DFT results

monoclinic As2Se3 in P21/c, B on As's site, on the 4e site with 3 Se neighbours at a mean 2.42 Å by HSE06 hybrid DFT (remark: a further charge may be stable; a charge may not be stable; a lower state may be missing) → lowest stable charge -2 e
FeSi-type RuSi in P213, S on Si's site by DD-RSH-CAM (remark: a further charge may be stable; this method missed its lab check) → lowest stable charge 0.00 e
bixbyite In2O3, Mn substitutional on In, Wyckoff position 24d, coordinated by 6 O at an average distance of 2.19 Å by r²SCAN with HSE06 band edges (remark: a lower state may be missing; a further charge may be stable; this method missed its lab check) → lowest stable charge 0.00 e
zinc-blende GeSi, Pt substitutional on Ge by r²SCAN with HSE06 band edges (remark: a charge may not be stable) → lowest stable charge -2 e
cubic InP in F-43m, cubic, Pd substitutional on In by r²SCAN+rVV10 with HSE06 band edges (remark: a charge may not be stable) → lowest stable charge -2 e
B-Ta2O5 in C2/c, monoclinic, Ru interstitial defect by DD-RSH-CAM (remark: a lower state may be missing; a further charge may be stable; this method missed its lab check) → lowest stable charge 0.00 e
ZnTe in F-43m, cubic, Ru interstitial defect by r²SCAN+rVV10 with HSE06 band edges (remark: a lower state may be missing; a charge may not be stable; a further charge may be stable) → lowest stable charge -2 e
c-Si, Ta interstitial defect by DD-RSH-CAM (remark: a lower state may be missing; this method missed its lab check) → lowest stable charge -1 e